DFT results

CdKNaTe2 (#119) by r²SCAN → mean electron mass 0.18 electron masses
CuHg2AlSe2S2 (Fmm2) by HSE06 → mean electron mass 0.12 electron masses
Ag2Se4SiZn (#31) by r²SCAN → mean electron mass 0.14 electron masses
Cd3MgSe6Zn2 (#156) by PBEsol+D3 → mean electron mass 0.08 electron masses
HfZrTiS6 (Cm) by r2SCAN+D3(BJ) (remark: doubtful) → mean electron mass 0.78 electron masses
PtS3Se5Sn3 (#156) by LDA (remark: doubtful: the gap is so narrow that the bands may be inverted) → mean electron mass 0.44 electron masses
NaLaHfO4 (P4/nmm) by r2SCAN+D3(BJ) → mean electron mass 1.00 electron masses
In2SSe2 (#109) by N12 → mean electron mass 0.23 electron masses
Al3As2P (#119) by mTASK (remark: doubtful) → mean electron mass 0.32 electron masses
HgMg2SeTe3Zn (#6) by r2SCAN+D3(BJ) → mean electron mass 0.14 electron masses
GeOSr3 (#74) by HISS → mean electron mass 0.14 electron masses
Al2S4Sr (#97) by SG4 → mean electron mass 0.46 electron masses